Simulation summary

Cs5ClBr4 in I4/m, (100) surface, 16.9 Å film by DFT-PBEsol => surface energy σ 0.1 J m-2
CdZn4S4Se in R3m, (11-20) surface, 7.8 Å film by PET-MAD-S 1.6 (machine-learned potential) => surface energy σ 0.5 J m-2
ordered InP₀.₅As₀.₅(001) surface in P2₁3, #198, film thickness 7.4 Å by PET-OMat-S (machine-learned potential) (remark: doubtful: the cells may differ in a second way, such as a distortion that only some of them made, so their differences needn't come from the stated change) => surface energy σ 0.2 J m-2
NbZrN₂(112̄0) surface in P6̄m2, #187, film thickness 4.6 Å by PET-MAD-S 1.6 (machine-learned potential) => surface energy σ 2.7 J m-2
PbSnSTe(112̄0) surface in R3m, #160, film thickness 6.6 Å by DFT-PBE => surface energy σ 0.3 J m-2
ordered PtS₀.₅SeTe₀.₅(010) surface in Cm, #8, film thickness 5.7 Å by DFT-r2SCAN (remark: doubtful: it includes the strain energy of another functional's geometry) => surface energy σ 0.9 J m-2
potassium tetrafluorogallate(100) surface in I4̄m2, #119, film thickness 3.7 Å by DFT (LDA) (remark: doubtful: it includes the strain energy of another functional's geometry) => surface energy σ 0.2 J m-2
ordered In₀.₅Ga₀.₅Sb(112̄0) surface in P3m1, #156, film thickness 8.9 Å by PET-MAD-S 1.6 (machine-learned potential) => surface energy σ 0.4 J m-2
fcc cobalt(111) surface, film thickness 8.1 Å by MEAM (force field) => surface energy σ 1.9 J m-2; vs experimental value: Co (Fm-3m): mean surface energy 2.282 J/m² (high temperature, near melting point)
niobium disulfide(001) surface in P4₂/mnm, #136, film thickness 8.2 Å by DFT-PBEsol => surface energy σ 0.9 J m-2
Au₂Cu₃(001) surface in C2/m, #12, film thickness 16.7 Å by EAM (force field) => surface energy σ 1.5 J m-2; vs experimental value: Cu0.6Au0.4 (alloy): mean surface energy 0.93 J/m² (1123 K)
CoPtGeSi in P21, (100) surface, 14.4 Å film by MS2 (remark: doubtful: it includes the strain energy of another functional's geometry) => surface energy σ 1.0 J m-2
ScGaZnO₄(112̄0) surface in R3m, #160, film thickness 4.9 Å by DFT (LDA) (remark: doubtful: it includes the strain energy of another functional's geometry) => surface energy σ 1.6 J m-2
RuFe₂Ni(110) surface in P4/mmm, #123, film thickness 6.3 Å by DFT-r2SCAN (remark: doubtful: it includes the strain energy of another functional's geometry) => surface energy σ 2.2 J m-2
BN in F-43m, (110) surface, 7.7 Å film by DFT (LDA) (remark: doubtful: it includes the strain energy of another functional's geometry) => surface energy σ 3.4 J m-2
NbW in Cmmm, (010) surface, 11.2 Å film by DFT-PBE (remark: doubtful: it includes the strain energy of another functional's geometry) => surface energy σ 2.6 J m-2
hcp copper(0001) surface in P6₃/mmc, #194, film thickness 10.5 Å by DFT-r2SCAN (remark: doubtful: it includes the strain energy of another functional's geometry) => surface energy σ 1.6 J m-2; vs experimental value: Cu (Fm-3m): mean surface energy 1.725 J/m²
Ga₂AlAs₃(010) surface in Imm2, #44, film thickness 6.0 Å by DFT (LDA) (remark: doubtful: it includes the strain energy of another functional's geometry) => surface energy σ 0.9 J m-2
zincblende gallium phosphide(110) surface in F4̄3m, #216, film thickness 13.5 Å by DFT-r2SCAN (remark: doubtful: it includes the strain energy of another functional's geometry) => surface energy σ 0.9 J m-2; vs experimental value: surface energy 1.5 J/m² (single crystal, (110) face, indentation bend fracture)
C40 tantalum digermanide(0001) surface, film thickness 11.2 Å by DFT-PBEsol => surface energy σ 2.0 J m-2
CaF2-type AuIn₂(110) surface, film thickness 9.5 Å by DFT-PBE => surface energy σ 0.5 J m-2
Sn₂Si₂Ge₃C(010) surface in Cm, #8, film thickness 9.7 Å by DFT-r2SCAN (remark: doubtful: it includes the strain energy of another functional's geometry) => surface energy σ 0.5 J m-2
ordered Hf₀.₅Zr₀.₅O₂(110) surface in I4₁/a, #88, film thickness 7.1 Å by DFT-r2SCAN (remark: doubtful: it includes the strain energy of another functional's geometry) => surface energy σ 1.3 J m-2
ordered Mg₀.₈Cd₀.₂Se(112̄0) surface in R3m, #160, film thickness 4.3 Å by PET-MAD-S 1.6 (machine-learned potential) => surface energy σ 0.4 J m-2
B20 iron monosilicide(001) surface, film thickness 11.1 Å by DFT-PBE (remark: doubtful) => surface energy σ 2.4 J m-2
B₃NP₂(100) surface in Imm2, #44, film thickness 6.0 Å by PET-OMat-S (machine-learned potential) => surface energy σ 1.2 J m-2
lithium hydride(001) surface in Fm3̄m, #225, film thickness 22.1 Å by PBEsol+D3(BJ) (remark: doubtful: it includes the strain energy of another functional's geometry) => surface energy σ 0.8 J m-2
orthorhombic magnesium germanium nitride(100) surface, film thickness 13.7 Å by DFT-PBEsol => surface energy σ 1.8 J m-2
Pb₃Cd₂SeTe₄(112̄0) surface in R3̄m, #166, film thickness 4.4 Å by DFT-PBE (remark: doubtful: it includes the strain energy of another functional's geometry) => surface energy σ 0.2 J m-2
titanium diantimonide(101) surface in I4/mcm, #140, film thickness 4.4 Å by DFT-r2SCAN (remark: doubtful: it includes the strain energy of another functional's geometry) => surface energy σ 0.9 J m-2
MgZr₂O₅(001) surface in Cmcm, #63, film thickness 10.4 Å by SevenNet-l3i5 (machine-learned potential) => surface energy σ 1.4 J m-2
ordered Sc₀.₅Al₀.₅N(101̄0) surface in R3̄m, #166, film thickness 3.5 Å by DFT-PBE (remark: doubtful: it includes the strain energy of another functional's geometry) => surface energy σ 2.3 J m-2